Calculated properties

r²SCAN run on GaGe2 in I41/amd, (103) surface plane finished: vacuum work function = 4.21 eV